First-principles data

Calculations on Pd substituting for Bi (5-fold site) in HP-Bi2O3 (P31c) (12.5% Pd) with DFT-r2SCAN yield a total spin moment m<sub>s</sub> of the cell of 1 μB and a maximum local spin moment of 0.511 μB.

With DFT-PBEsol, we obtain for a neutral vanadium-on-Au antisite in Au<sub>2</sub>V<sub>3</sub> (I4/mmm) (supercell of 25 atoms) a mean density of states in a window of roughly ±0.4 eV centred on E<sub>F</sub> of 0.910 states/eV per atom, an electron spin polarization in an energy window around E<sub>F</sub> of -0.28 %, a total spin moment m<sub>s</sub> of the cell of 1.734 μB and a maximum local spin moment of 1.088 μB.

Calculations on Cs<sub>4</sub>Ag<sub>2</sub>PBi (Amm2) with DFT-HSE06 yield a calculated widest DOS gap near the Fermi level E<sub>F</sub> of 1.533 eV and a calculated energy separation between the highest filled and lowest empty states of 1.533 eV.

Calculations on InSbNb<sub>2</sub>O<sub>8</sub> (C2) with vdW-DF2 (remark: doubtful: it includes the strain energy of another functional's geometry) yield an E<sub>f</sub> of -2.36 eV/atom.

Calculations on InPS<sub>2</sub>Se<sub>2</sub> (C2) with DFT-PBEsol yield a m<sub>h</sub>* (harmonic average over directions) of 0.639 m₀.

Calculations on a substitutional Ag impurity at the Rh site (Ag<sub>Rh</sub>) in Zn<sub>3</sub>Rh<sub>2</sub>Y (P6/mmm) (1/12 substitution) with r2SCAN-L yield a mean density of states in a window of roughly ±0.4 eV centred on E<sub>F</sub> of 0.571 states/eV per atom.

With PBEsol+SOC, we obtain for the (100) surface of CoMnS3 (P21/m) (11.3 Å film) a mean density of states in a window of roughly ±0.2 eV centred on E<sub>F</sub> of 0.557 states/eV per atom, a maximum local spin moment of 2.705 μB and a magnitude of the largest atomic orbital magnetic moment of 0.027 μB.

Calculations on Au<sub>2</sub>Pd (R-3m) with BEEF-vdW yield a mean density of states in a window of roughly ±0.2 eV centred on E<sub>F</sub> of 0.425 states/eV per atom.